Calculations on an isolated gold adatom on the (111) surface of rhodium subjected to 1.5% tensile biaxial strain with DFT (PBEsol) yield a shortest adatom–Rh bond length at the saddle point of the hop with the lowest activation energy of 2.58 Å, a transition-state height above the clean surface's topmost atom, for the lowest-barrier hop of 2.14 Å, a Bader charge at the transition state for the most favourable hop of -0.16 e and a magnitude of the adatom's Hirshfeld spin moment at the transition state of the lowest-barrier hop of 0.00 μ_B.